DFT results

Within DFT (PBE), the (11-20) Sn₂CGe surface in P3m1 (5.9 Å film) is found to have a mean distance to the nearest neighbour of 2.200 Å, a distance between the film's outermost nuclei of 5.079 Å and a shortest distance between two atoms of 1.465 Å.
the (11-20) PtFeSi₄ surface in R-3m (7.6 Å film) was studied in DFT (PBEsol) (remark: doubtful), where its mean distance to the nearest neighbour equals 2.295 Å, its distance between the film's outermost nuclei equals 5.846 Å and its shortest distance between two atoms equals 2.251 Å.
the (11-20) Ga₂NAs surface in R3m (7.2 Å film) was studied in DFT (PBEsol), where its mean distance to the nearest neighbour equals 2.041 Å, its distance between the film's outermost nuclei equals 6.621 Å and its shortest distance between two atoms equals 1.884 Å.
the (1 0 0) Ga₄Na surface in I4/mmm (6.3 Å film) was studied in r2SCAN meta-GGA, where its mean distance to the nearest neighbour equals 2.685 Å, its distance between the film's outermost nuclei equals 4.529 Å and its shortest distance between two atoms equals 2.487 Å.
Within PBE+D3(BJ), an isolated sheet of GaInSeTe in P3m1 (3 layers) is found to have a mean distance to the nearest neighbour of 2.640 Å, a height between the outermost atoms of 21.82 Å and a mean spacing of the layers of 8.251 Å.
Within DFT (PBEsol), the (1 1 0) B2 AlNi surface in Pm-3m (6.1 Å film) is found to have a mean distance to the nearest neighbour of 2.435 Å, a distance between the film's outermost nuclei of 4.215 Å and a shortest distance between two atoms of 2.385 Å.
the (1 1 0) AlGaAu surface in P4mm (12.9 Å film) was studied in DFT (PBEsol), where its mean distance to the nearest neighbour equals 2.578 Å, its distance between the film's outermost nuclei equals 11.08 Å and its shortest distance between two atoms equals 2.487 Å.
the (1 1 0) TiHfGe₂Si₂ surface in F222 (6.5 Å film) was studied in DFT (PBEsol), where its mean distance to the nearest neighbour equals 2.503 Å, its distance between the film's outermost nuclei equals 6.076 Å and its shortest distance between two atoms equals 2.424 Å.